Simulation summary

We ran r2SCAN meta-GGA on MAX-phase Hf₂GeC and found that its Hf 5d partial density of states at the Fermi level per eV per Hf atom is 0.51, its Ge 4s partial density of states at the Fermi level per eV per Ge atom is 0.014, its Ge 4p partial density of states at the Fermi level per eV per Ge atom is 0.25 and its C 2p partial density of states at the Fermi level per eV per C atom is 0.051.